Simulation summary

a-SiCN:H (39 at.% H, Si₃₆N₂₂C₂₈H₅₄), one CO molecule, site of lowest insertion energy in one supercell, nearest atom of the unperturbed glass 2.4 Å from its center, tightest contact C–H 2.45 Å by r²SCAN+rVV10 (remark: not checked against measurements; the glass is a bond-switching model; for the intact gas, which may also react with the glass) => incorporation energy relative to the isolated gas species (negative if bound) -0.19 eV, zero-point energy (ZPE) contribution to the energy of solution 0.04 eV
bixbyite In₂O₃ (space group Ia-3, No. 206), Li in an interstitial position (Liᵢ), defect charge of +1 by HSE06 => d(Li–O) for the 2 closest O atoms 1.82 Å, Li–O stretching force constant for the 2 nearest O neighbors 4.6 eV/Å², distance from Li to each of its 3rd to 4th closest O neighbors 2.06 Å, Li–O stretching force constant for the 3rd to 4th nearest O atoms 0.2 eV/Å², distance between Li and its nearest In neighbour 2.53 Å, spring constant for stretching between lithium and the closest indium atom 3.5 eV/Å²
a shorted capacitor of wurtzite Al0.67Sc0.33N (0001) between Al(111) electrodes, 8 cation planes thick, ordered alloy with zigzag chains of the rarer cation, fcc Al strained to fit the film, abrupt single-domain model, with 1/3 N removed and 1/3 O added for each outermost cation at its top interface by RPBE on r²SCAN+rVV10 geometries (remark: not checked against measurements; an electrode reconstructed) => change in mean electron barrier of both interfaces on polarization reversal (P_up − P_down) -0.29 eV, [E(P↑) − E(P↓)]/A 0.37 J/m^2
corundum (Al₂O₃), B at the O position (BO) by HSE06 (remark: the host's gap may be too narrow) => (+3/+2) defect level above the top of the valence band 3.53 eV, (+3/+2) defect level below the bottom of the conduction band 4.58 eV, (+2/+1) defect level above the top of the valence band 4.27 eV, (+2/+1) defect level below the bottom of the conduction band 3.84 eV, (−1/−2) defect level above the top of the valence band 6.15 eV, (−1/−2) defect level below the bottom of the conduction band 1.96 eV
ZrO₂ in the tetragonal P42/nmc structure with Sc replacing 3.12% of the cations and Cl replacing 1.56% of the anions, fully relaxed, single Zr₃₁ScO₆₃Cl SQS by HSE06 (remark: not checked against measurements; the tetragonal cell is distorted, and is tetragonal only on average) => computed electronic band gap (counting any defect levels) 5.71 eV
fcc Rh Σ3(112)[1-10] symmetrical tilt grain boundary with H solute, 1 solute atom per 0.71 nm² by PBEsol (remark: the same calculation in r2SCAN missed its lab check) => energy change on moving the solute from an interstitial site in bulk Rh to the most stable segregation site -0.25 eV
Si-O bond breaking by HF₂⁻(aq) in SiO₂ modeled as a Si(OH)₃-OSi(OH)₃ cluster, 1 further explicit water, etchant at 1 mol/L, associative path by LC-ωPBE-D3(BJ)/SMD//B3LYP-D4 (remark: this method missed its lab check; with so few waters the separated reactants lie too high, so the etchant seems too reactive) => ΔG of the reactant complex vs. separated reactants (25 °C) -2.8 kJ/mol, G(TS1) − G(separated reactants) for Si–F formation at 25 °C 35.3 kJ/mol, Gibbs energy of the addition intermediate at 25 °C measured from the isolated reactants 22.0 kJ/mol, G_rel of transition state 2 (H transfer and Si–O bond rupture, 25 °C, zero at the isolated reactants) 36.5 kJ/mol, Gibbs free energy of the product complex relative to the separated reactants at 25 °C 7.0 kJ/mol
CH₃CH₂CH₃(a) → CH₃CHCH₃(a) + H(a) on CoSi(100)-Co/Si by rev-vdW-DF2 => C-H bond length in the transition state (breaking bond) 1.72 Å, TS imaginary mode frequency with a frozen slab (absolute value) 565 cm-1, net charge on the adsorbate at the saddle point (Bader partitioning) -0.28 e, ZPE correction to the forward barrier -0.11 eV
an O vacancy near the interface of amorphous HfO2 on amorphous In2O3, 1.3 Å into the amorphous In2O3 from interface 1, at a site bonded to 1 Hf + 3 In by TASK (remark: one site in one model; one charge is only metastable; the glass itself may hold the carrier; a nearby site is lower; a lower state of another sort isn't counted; not converged with the cell's size; a lower structure may be missing; the same calculation in HSE06 missed its lab check) => +2/0 trap level above the valence band edge of amorphous In₂O₃ 2.57 eV
non-crystalline TiO₂ with 4.1 surface OH groups per square nanometer, reaction BuPO3H2 → O2P(OH)Bu* + H* (by O-H scission; BuPO3H2 = butylphosphonic acid), 1.46 nm² surface unit cell, gas-phase pressure of 10 Pa by transition-state theory on rev-vdW-DF2//r²SCAN+rVV10 (remark: this method missed its lab check on sticking probabilities; one patch of a glass that a learned potential made) => log k (base 10, k in s⁻¹) for the surface reaction from the adsorbed state at 250 °C 10.1
Sc_Al–O_N pair at the 180° (21-30) domain wall in wurtzite AlN, IDB*-type boundary kinked every 2½ cells, advancing by displacement of its kinks, defect in the +1 charge state occupying (0.333, 0.667, 0) and (0.333, 0.667, 0.5) of the non-polar parent structure's cell, 82 Å² of wall per defect by LDA on r²SCAN+rVV10 geometries (remark: not checked against measurements) => activation energy for motion of an equal area of pristine domain wall 0.976 eV
hydrogen interstitial at the coincident-site interface joining NiAl(110) to the O-terminated α-quartz-type SiO₂(0001) face, Γ = 1/1.74 atoms/nm², 15:8 interface supercell, twisted by 30°, SiO₂ lattice strained 2.9% and 0.8% by RPBE (remark: the same calculation in r2SCAN missed its lab check; an idealized interface, with no sites tried inside the SiO2; the partner has distorted; the conductor would break within itself first; the fracture surfaces are metastable; the bare oxygen-rich face may have a lower form) => Rice-Wang ΔW_sep per solute, solute retained on the cleaved NiAl surface (< 0 embrittling) -0.04 eV
short-circuited Pt(001)/PbTiO₃(001)/Pt(001) capacitor with a tetragonal P4mm film, 17 cation planes thick, ending in TiO2, fcc Pt strained to fit the film, abrupt single-domain model, with Zr in place of all the outermost cations at its top interface, at the bottom electrode by RPBE on r²SCAN+rVV10 geometries (remark: the same calculation in r2SCAN+rVV10 missed its lab check; a band edge is near the Fermi level in r2SCAN+rVV10, so carriers may spill into the film; includes any change in the interface's bonding) => n-type Schottky barrier for P away from the electrode relative to P toward it 0.51 eV
monoclinic HfO₂, P at the O position (PO), O site type: 3 × Hf at mean 2.08 Å, spin polarization 1 μB at q = 0 and 0 μB at q = -1 by r²SCAN (remark: one charge is never the lowest (negative U); such barriers missed their lab check, and real ones can be far lower) => classical electron-capture energy barrier from the crossing of the configuration-coordinate curves, initial charge 0 0.36 eV, Marcus barrier for electron capture in charge state 0 0.37 eV
AlN (space group P6₃mc, No. 186), ordered substitutional alloy with Mg occupying 1/8 of the Al sites, wurtzite, charge-neutral Al₇MgN₈ supercell, space group P3m1, (10-10)[-12-10] shear, other stress components relaxed by RPBE (remark: not checked against measurements; earlier instabilities weren't tested) => theoretical shear strength at the first true-stress peak 13.5 GPa, engineering shear strain γ_m corresponding to the stress maximum 21 %, relative change in ideal shear strength τ_max vs. the pure host -25.0 %
the gas-phase dissociative ionization e⁻ + MoO2Cl2(OH2) → MoOCl2(OH2)⁺ + O + 2 e⁻ by ωB97M-V//ωB97X-D3(BJ) (remark: not checked against measurements) => thermodynamic threshold (T = 0 K) 13.40 eV
clean Ru(0001), reaction SiH3(NiPr2) → SiH3* + NiPr2* (dissociative adsorption), surface cell area 1.01 nm² by r²SCAN+rVV10 (remark: other bonds change too) => QTAIM (Bader) charge of the reacting Ru atom at the transition state 0.24 e, QTAIM (Bader) charge of the reacting Si atom at the transition state 1.69 e, QTAIM (Bader) charge of the reacting N atom at the transition state -1.05 e
Si, N–Sn complex (Nᵢ–Sn_{Si}), charge +1, atom: Si with 1 N at 1.75 Å, 3 Si at 2.32 to 2.59 Å and 1 Sn at 2.71 Å, 1.8 Å from the defect by HSE06 ΔSCF on r²SCAN geometries (remark: such values missed their lab check; one k-point can split like atoms by about 0.3 eV; the frozen core may make Si's shifts 10 to 20% too large) => Si 2p core-level binding energy shift from the defect-free crystal 1.23 eV
cubic W (space group Im-3m, No. 229), boron interstitial at a screw dislocation with Burgers vector b = 1/2⟨111⟩, dislocation with b = 1/2⟨111⟩ lying along ⟨111⟩, defect–image distance 8.2 Å along the line by PBEsol => distance between B and its closest neighboring atom in the bulk 1.97 Å, Löwdin partial charge of B in bulk material -0.84 e
OSG network (SiCOH) of composition Si₃₂C₁₆O₄₈H₃₂ whose bridging units are 25% CH₂, reaction Si-O + HCl → Si-Cl + H-O of one molecule with one Si-O bond, for one reaction site picked to give a low-energy product, where O joining 2 Si at 148° is displaced from Si bonded to 3 O and 1 C, breaking a 1.63 Å bond by r²SCAN+rVV10 (remark: not checked against measurements; the glass is a bond-switching model) => reactant complex energy with respect to the isolated molecule and the empty glass -0.16 eV
gaseous MgH(NMe2), name: (dimethylamido)hydridomagnesium by B2GP-PLYP-D3(BJ)//ωB97X-D3(BJ) (remark: not checked against measurements) => first vertical ionization energy 7.52 eV, adiabatic ionization potential 7.26 eV, adiabatic EA 0.24 eV, negative-ion vertical detachment energy 0.80 eV
gas-phase dissociative ionization e⁻ + FeCpH(CO) → FeCpH⁺ (rearranged) + CO + 2 e⁻ by r²SCAN-D4//ωB97X-D3(BJ) (remark: not checked against measurements) => thermodynamic threshold (T = 0 K) 9.38 eV
gaseous SnEt4⁺, doublet, cation of: tetraethyltin by ωB97X-D3(BJ) => ZPE correction 7.061 eV
oxygen vacancy (V_O) in amorphous indium gallium zinc oxide with In:Ga:Zn = 1:3:6, mean over samples, E_F = E_CBM, vs. ½O₂ by HSE06 (relaxed in HSE06) (remark: a learned potential made the glass; not checked against measurements) => E_f + E_m (lowest formation energy, long-range migration barrier), q = +2 4.21 eV
Si DB (back bonds: 2 Ge, 1 Si) near the HfO₂/SiO₂/Si₀.₇₅Ge₀.₂₅(001) interface (Si₀.₇₅Ge₀.₂₅ pseudomorphic to Si), 0.6 Å into the Si0.75Ge0.25 from interface 4, the lower (001) face of Si0.75Ge0.25 against SiO2, total charge 0, reaction: Si• + HF → Si-F + H by r²SCAN (remark: one path at one site in one model; a route with other bond changes is lower; the released atom ends up bonded, not free; not checked against measurements) => forward activation energy 1.58 eV, reverse activation energy 1.69 eV
neutral Ni atom interacting with a neutral Ag atom in vacuum, lowest state found, impact parameter b = 0, vs. E_cm by scalar-relativistic Hartree-Fock (remark: not checked against measurements) => apsis of the collision at 1 eV 2.154 Å, apsis of the collision at 3 eV 1.923 Å, apsis of the collision at 10 eV 1.639 Å, apsis of the collision at 30 eV 1.371 Å, apsis of the collision at 100 eV 1.082 Å, apsis of the collision at 300 eV 0.833 Å
germanium (100)-(2×1) surface with one OH group and one hydrogen atom per dimer and the groups lined up on one side of the row, band of the Ge-H stretch of GeH bonded to three Ge (4 modes per cell), 1.3 nm² supercell by PBEsol => bond length averaged over the stretching bonds 1.548 Å
amorphous InGaZnO4 (cooled at 270 K/ps), O atom (neighbours Ga at 1.79 Å (which has 4 O), Zn at 1.93 Å (4 O), Zn at 1.99 Å (4 O); 2.6 Å from the defect) at interstitial H (charge -1; as H on metal; nearest metals Ga at 1.6 Å, Ga at 2.0 Å, In at 2.6 Å, Zn at 3.5 Å and Zn at 3.5 Å) by r²SCAN (remark: such values missed their lab check; a learned potential made the glass; usually not the lowest form at this charge) => ¹⁷O quadrupolar coupling constant C_Q 4.85 MHz, quadrupolar asymmetry parameter η_Q 0.69
tetragonal PbTiO₃, Mo at the Pb position (MoPb) by G0W0@r²SCAN + r²SCAN relaxation energies (remark: less sure for a partly filled d or f shell; the host's gap is unsure; not converged with the cell's size; not checked against measurements) => (+4/+3) defect level above the top of the valence band 1.03 eV
reactant complex of the gas-phase reaction Ru(C2H5)Cp(CO) + HOSiH2OSiH2OH → RuH(OSiH2OSiH2OH)(C2H5)Cp(CO), singlet; second reactant: a molecular model of a pair of neighbouring silanols; surface modeled: silica by PBE0-D3(BJ)//ωB97X-D3(BJ) (remark: not checked against measurements) => ΔH_298 with respect to the isolated reactants -46.5 kJ/mol
an O vacancy in amorphous Ga-Zn oxide (Ga:Zn = 2:1), 168-atom sample no. 7 by HISS + transition-state theory with r²SCAN prefactors (remark: a learned potential made the glass; not checked against measurements; the highest saddle's energy is only estimated; corrected for the glass's own relaxation) => log10 of the defect diffusion coefficient in cm²/s for charge state +2 at 100 °C -30.3, log10 of the defect diffusion coefficient in cm²/s for charge state +2 at 200 °C -24.2, log10 of the defect diffusion coefficient in cm²/s for charge state +2 at 300 °C -20.2, log10 of the defect diffusion coefficient in cm²/s for charge state +2 at 400 °C -17.4
second intermediate in the aqueous cleavage of the B-O bond of B(OH)2-OSi(OH)3 (a cluster model of borosilicate glass) by H3PO4, 2 further explicit waters, etchant at 1 mol/L, associative path; at this point: adduct by B3LYP-D4/C-PCM => boron–oxygen separation along the bond to the leaving group 1.561 Å